## ZrTaTe4 (P-3m1), Sb substituting for Ta, 1 in 4
DFT-r2SCAN results
remark: doubtful: it includes the strain energy of another functional's geometry
substitution energy: 0.85 eV

## mercuric sulfide (P6_3mc), point defect Al_Hg (site 2 of 3), 1 in 18
DFT-PBE results
substitution energy: -1.84 eV

## TiSnS2Te2 (P3m1), Bi substituting for Sn, 1 in 4
optB88-vdW results
remark: doubtful: it includes the strain energy of another functional's geometry
substitution energy: 0.36 eV

## MoSeTe (P-6m2), point defect Bi_Se, 1 in 8
rev-vdW-DF2 results
substitution energy: 1.89 eV

## InAl2P2As (P3m1), S substituting for P (next to 4 Al), 1 in 8
MACE-MPA-0 (machine-learned potential) results
substitution energy: -0.17 eV

## Pb3S2Te (P-3m1), point defect As_Te, 1 in 4
DFT-PBE results
remark: doubtful
substitution energy: 1.36 eV

## ordered Cd0.75Zn0.25Se (P-43m), point defect Ga_Zn, 1 in 4
PET-OMAD-S+D3(BJ) (machine-learned potential) results
substitution energy: 0.41 eV

## ordered PtSSe0.5Te0.5 (P3m1), point defect Cl_S (site 2 of 2), 1 in 8
DFT-PBE results
remark: doubtful: it includes the strain energy of another functional's geometry
substitution energy: 0.34 eV

## alpha-magnesium bismuthide, point defect Sb_Mg (6-fold site), 1 in 18
DFT (LDA) results
remark: doubtful: it includes the strain energy of another functional's geometry
substitution energy: 1.21 eV

## indium monotelluride, point defect Cd_In in a sheet, 1 in 18
r2SCAN+D3(BJ) results
remark: doubtful: it includes the strain energy of another functional's geometry
substitution energy: 0.89 eV

## ordered Ge0.5Si2.5N4 (I-4), point defect Al_Si (site 1 of 2), 1 in 10
DFT-PBEsol results
remark: doubtful: it includes the strain energy of another functional's geometry
substitution energy: 1.10 eV

## SnGe7C4 (Cm), P substituting for Ge (site 1 of 7), 1 in 21
PET-MAD-S 1.6 (machine-learned potential) results
substitution energy: 0.77 eV

## Hf4WC5 (R-3m), Ti substituting for Hf (site 1 of 2), 1 in 12
DFT-PBEsol results
substitution energy: 0.32 eV

## manganese monosulfide (R-3m), point defect Se_S, 1 in 14
DFT-PBEsol results
substitution energy: 0.48 eV

## Na4PBr (R-3m), point defect S_Br, 1 in 4
DFT-PBEsol results
substitution energy: 0.55 eV

## AlLaTe3 (I-4m2), point defect Sr_La, 1 in 5
DFT (LDA) results
remark: doubtful: it includes the strain energy of another functional's geometry
substitution energy: 0.64 eV